Computed values

Cd3SO6 [P21/m] / rev-vdW-DF2 (remark: doubtful: the gap is so narrow that the bands may be inverted) / hole effective mass (harmonic mean over directions): 0.898 m_0
CsSb2Se4 [No. 2] / DFT (LDA) / hole effective mass (harmonic mean over directions): 0.584 m_0
Mg2HfSnO6 [No. 123] / DFT-PBE / hole effective mass (harmonic mean over directions): 1.636 m_0
ordered Sn0.2Si0.8C [No. 119], (100)-plane biaxial strain: +1.5% / DFT-PBEsol (remark: doubtful) / hole effective mass (harmonic mean over directions): 0.517 m_0
HfSi4C5 [No. 119] / DFT-PBEsol (remark: doubtful) / hole effective mass (harmonic mean over directions): 0.662 m_0
moschelite (HgI) / r²SCAN+D3(BJ) / hole effective mass (harmonic mean over directions): 0.587 m_0
TiWO5 [No. 107] / LDA+U (remark: doubtful) / hole effective mass (harmonic mean over directions): 1.450 m_0
Ti2N2O [No. 36] / DFT (LDA) (remark: doubtful) / hole effective mass (harmonic mean over directions): 1.754 m_0
InAl5P2As4 [Pmm2], -1.2% biaxial strain in the (010) plane / DFT-PBEsol / hole effective mass (harmonic mean over directions): 0.256 m_0 / E_strain: 3.126 meV/atom / ⟨σ∥⟩ (tension positive): -1.789 GPa
theta-Al2O3, (001)-plane biaxial strain: +1.6% / DFT-PBE / hole effective mass (harmonic mean over directions): 4.293 m_0 / E_strain: 5.888 meV/atom / ⟨σ∥⟩ (tension positive): 6.069 GPa
InGaAl2O6 [R3], -3% uniaxial strain along [11-20] / DFT-PBEsol / hole effective mass (harmonic mean over directions): 2.086 m_0 / E_strain: 8.681 meV/atom / uniaxial stress (tension positive): -9.196 GPa
Zn3As2O8 [C2/c], on the lattice of Zn3P2O8 / DFT-PBE (remark: doubtful) / hole effective mass (harmonic mean over directions): 8.989 m_0
InAsO4 [No. 152] / DFT-PBEsol (remark: doubtful) / hole effective mass (harmonic mean over directions): 5.545 m_0
Mg2NF [P-3m1] / DFT (LDA) (remark: doubtful: the gap is so narrow that the bands may be inverted) / hole effective mass (harmonic mean over directions): 0.285 m_0
Ga2Al3As5 [I-4m2], +1.6% biaxial strain in the (001) plane, other dimensions held / revPBE+D3(BJ) / hole effective mass (harmonic mean over directions): 0.203 m_0 / E_strain: 5.825 meV/atom / ⟨σ∥⟩ (tension positive): 2.517 GPa
Li2AgCl3 [No. 71] / DFT-PBE / hole effective mass (harmonic mean over directions): 1.353 m_0